Simulation summary

r²SCAN predicts that Sc2AsO2 (I4/mmm) has a shortest Sc–O bond length of 2.05 Å and a shortest Sc–As bond length of 3.20 Å.

r²SCAN gives LaMg10Ag2 (Fmmm) a formation enthalpy of -0.1 eV/atom.

r²SCAN gives tetragonal Ni$_{21}$Zn$_{2}$B$_{20}$ (I4/mmm, No. 139) an EFG tensor eigenvalue V$_{zz}$ for Zn of -1.28 ×10²¹ V/m², an asymmetry parameter η of the Zn EFG tensor of 0.00, a magnitude of C$_{Q}$(Zn) of 3.78 MHz and a Zn NQR frequency ν$_{NQR}$ (highest line) of 1.13 MHz.

r²SCAN predicts that ZnIr3RhB3 (Pmmm) has an ε′(633 nm) of 4.4 and an absorptive part ε$_{2}$ of the complex permittivity for 633 nm light of 15.

r²SCAN predicts that monoclinic Fe$_{2}$Co$_{2}$Ni$_{5}$ (C2/m, No. 12) has an average Fe Bader charge of 0.41 e, an average Co Bader charge of 0.04 e and an average Ni Bader charge of -0.18 e.

r²SCAN predicts that La3Zr7Ir4 (C2/m) has a total DOS at the Fermi energy calculated with SOC of 0.88 per eV per atom and a SOC-corrected cohesive energy of 6.02 eV/atom.

r²SCAN predicts that trigonal KMnTeO$_{6}$ (P312, No. 149) has a magnitude of the Mn spin magnetic moment with spin-orbit coupling of 1.93 μ_B and a total spin magnetic moment with spin-orbit coupling of 2.00 μB per formula unit.

r²SCAN+rVV10 shifted to the HSE06 gap gives triclinic C$_{9}$H$_{13}$Cl$_{2}$N$_{3}$O$_{4}$PtS (P$\bar{1}$, No. 2) a computed absorption onset energy minus bandgap of 0.01 eV, a direct absorption onset at α = 10 μm⁻¹ of 2.82 eV, a direct absorption coefficient at 589 nm of 0.00 per μm and a maximum theoretical PV efficiency for a 0.5-micrometer-thick absorber (direct absorption only) of 7.6 %.